Calculated properties

a-Si0.6Al0.4O1.096N0.47 | a learned potential | density 2.724 g/cm³ | number density 81.31 atoms/nm³ | mean coordination of the cations 4.086
amorphous 58HfO2–29SiO2–13TiO2 (mol%) | r2SCAN+rVV10 (remark: a learned potential made the glass) | density 6.526 g/cm³ | Young's modulus 110 GPa | mean coordination of the cations 5.47 | mean bond length 1.979 Å | formation energy -3.43 eV/atom
a-Hf0.77Al0.12La0.11O1.279N0.404 | r2SCAN+rVV10 (remark: a learned potential made the glass) | density 8.693 g/cm³ | Young's modulus 153 GPa | mean coordination of the cations 5.93 | mean bond length 2.141 Å | formation energy -3.17 eV/atom
amorphous Hf61Al39 oxynitride with 24% N | r2SCAN+rVV10 (remark: a learned potential made the glass) | density 7.633 g/cm³ | Young's modulus 160 GPa | mean coordination of the cations 5.39 | mean bond length 2.030 Å | formation energy -3.01 eV/atom
amorphous Ta72Ti28 oxide | r2SCAN+rVV10 (remark: a learned potential made the glass) | density 6.700 g/cm³ | Young's modulus 95.0 GPa | mean coordination of the cations 5.56 | mean bond length 1.946 Å | formation energy -3.08 eV/atom
amorphous 65SiO2–25ZrO2–5MgO–5TiO2 (mol%) | r2SCAN+rVV10 (remark: a learned potential made the glass) | density 3.097 g/cm³ | Young's modulus 76.2 GPa | mean coordination of the cations 4.51 | mean bond length 1.805 Å | formation energy -3.13 eV/atom
amorphous 60.5ZnO–23.5In2O3–16SnO2 (mol%) | r2SCAN+rVV10 (remark: a learned potential made the glass) | density 6.325 g/cm³ | Young's modulus 108 GPa | mean coordination of the cations 5.00 | mean bond length 2.077 Å | formation energy -1.68 eV/atom
amorphous La54Hf28Al18 oxide | r2SCAN+rVV10 (remark: a learned potential made the glass) | density 6.688 g/cm³ | Young's modulus 102 GPa | mean coordination of the cations 6.23 | mean bond length 2.290 Å | formation energy -3.66 eV/atom
a-Ge29Sb22Te49 | r2SCAN+rVV10 (remark: a learned potential made the glass) | density 5.665 g/cm³ | Young's modulus 26.6 GPa | mean coordination 2.87 | mean bond length 2.769 Å | formation energy 0.0532 eV/atom
a-Si0.5Ca0.32Y0.18O1.079N0.341 | r2SCAN+rVV10 (remark: a learned potential made the glass) | density 3.344 g/cm³ | Young's modulus 102 GPa | mean coordination of the cations 5.14 | mean bond length 2.110 Å | formation energy -2.84 eV/atom
amorphous Ti71Ta16Zr13 oxide | r2SCAN+rVV10 (remark: a learned potential made the glass) | density 4.892 g/cm³ | Young's modulus 116 GPa | mean coordination of the cations 5.74 | mean bond length 1.974 Å | formation energy -3.29 eV/atom
a-Ge27Sb23In11Se39 | r2SCAN+rVV10 (remark: a learned potential made the glass) | density 5.343 g/cm³ | Young's modulus 31.8 GPa | mean coordination 3.18 | mean bond length 2.631 Å | formation energy -0.146 eV/atom
amorphous Zr61Y39 alloy | r²SCAN (remark: a learned potential made the glass) | density 5.567 g/cm³ | mean coordination 12.1 | mean bond length 3.344 Å | formation energy 0.167 eV/atom
a-Si23Te77 | r2SCAN+rVV10 (remark: a learned potential made the glass) | density 4.783 g/cm³ | Young's modulus 16.9 GPa | mean coordination 2.50 | mean bond length 2.607 Å | formation energy 0.0455 eV/atom
amorphous Al66La22Y12 oxide | r2SCAN+rVV10 (remark: a learned potential made the glass) | density 4.220 g/cm³ | Young's modulus 108 GPa | mean coordination of the cations 5.16 | mean bond length 2.081 Å | formation energy -3.43 eV/atom
amorphous 50PbO–50TiO2 (mol%) | r2SCAN+rVV10 (remark: a learned potential made the glass) | density 6.462 g/cm³ | Young's modulus 51.1 GPa | mean coordination of the cations 5.18 | mean bond length 2.194 Å | formation energy -2.49 eV/atom
amorphous 78.8ZnO–21.2In2O3 (mol%) | r2SCAN+rVV10 (remark: a learned potential made the glass) | density 6.178 g/cm³ | Young's modulus 96.2 GPa | mean coordination of the cations 4.63 | mean bond length 2.055 Å | formation energy -1.63 eV/atom
amorphous 94SiO2–6ZnO (mol%) | r2SCAN+rVV10 (remark: a learned potential made the glass) | density 2.326 g/cm³ | Young's modulus 62.9 GPa | mean coordination of the cations 3.94 | mean bond length 1.630 Å | formation energy -2.90 eV/atom
a-Ge16Se84 | r2SCAN+rVV10 (remark: a learned potential made the glass) | density 4.188 g/cm³ | Young's modulus 12.2 GPa | mean coordination 2.32 | mean bond length 2.371 Å | formation energy -0.0578 eV/atom
amorphous 77.1SiO2–6.7La2O3–11.2CaO–5P2O5 (mol%) | r2SCAN+rVV10 (remark: a learned potential made the glass) | density 2.997 g/cm³ | Young's modulus 63.1 GPa | mean coordination of the cations 4.52 | mean bond length 1.875 Å | formation energy -3.05 eV/atom
amorphous Co52B26Si13Fe9 alloy | r²SCAN (remark: a learned potential made the glass) | density 7.359 g/cm³ | mean coordination 11.6 | mean bond length 2.367 Å | formation energy -0.0912 eV/atom
amorphous Fe65B18Ta17 alloy | r²SCAN (remark: a learned potential made the glass) | density 9.790 g/cm³ | mean coordination 12.1 | mean bond length 2.553 Å | formation energy 0.0324 eV/atom
amorphous Ge29Te47S24 | r2SCAN+rVV10 (remark: a learned potential made the glass) | density 4.612 g/cm³ | Young's modulus 20.6 GPa | mean coordination 2.62 | mean bond length 2.515 Å | formation energy -0.0551 eV/atom
a-Ge15Te50S35 | r2SCAN+rVV10 (remark: a learned potential made the glass) | density 4.465 g/cm³ | Young's modulus 18.3 GPa | mean coordination 2.39 | mean bond length 2.500 Å | formation energy -0.0536 eV/atom
amorphous Si81Zr10B9 oxynitride with 16% N | r2SCAN+rVV10 (remark: a learned potential made the glass) | density 2.555 g/cm³ | Young's modulus 82.9 GPa | mean coordination of the cations 4.03 | mean bond length 1.683 Å | formation energy -2.63 eV/atom
amorphous 83.7HfO2–16.3Y2O3 (mol%) | r2SCAN+rVV10 (remark: a learned potential made the glass) | density 8.262 g/cm³ | Young's modulus 134 GPa | mean coordination of the cations 6.45 | mean bond length 2.165 Å | formation energy -3.78 eV/atom
a-Si0.84Ba0.06B0.05La0.05O1.328N0.375 | r2SCAN+rVV10 (remark: a learned potential made the glass) | density 2.886 g/cm³ | Young's modulus 80.9 GPa | mean coordination of the cations 4.25 | mean bond length 1.839 Å | formation energy -2.53 eV/atom
amorphous 60HfO2–40SiO2 (mol%) | r2SCAN+rVV10 (remark: a learned potential made the glass) | density 6.332 g/cm³ | Young's modulus 102 GPa | mean coordination of the cations 5.30 | mean bond length 1.955 Å | formation energy -3.37 eV/atom
amorphous Ti61Si39 oxide | r2SCAN+rVV10 (remark: a learned potential made the glass) | density 3.103 g/cm³ | Young's modulus 76.1 GPa | mean coordination of the cations 4.71 | mean bond length 1.798 Å | formation energy -3.13 eV/atom
amorphous Co60B20Ta11Fe9 | r²SCAN (remark: a learned potential made the glass) | density 9.825 g/cm³ | mean coordination 12.1 | mean bond length 2.461 Å | formation energy -0.0241 eV/atom
amorphous Si71P18Ca11 oxide | r2SCAN+rVV10 (remark: a learned potential made the glass) | density 2.386 g/cm³ | Young's modulus 58.1 GPa | mean coordination of the cations 4.16 | mean bond length 1.709 Å | formation energy -2.88 eV/atom
a-Si0.78Mg0.22O0.282N0.999 | r2SCAN+rVV10 (remark: a learned potential made the glass) | density 2.960 g/cm³ | Young's modulus 207 GPa | mean coordination of the cations 4.20 | mean bond length 1.832 Å | formation energy -1.50 eV/atom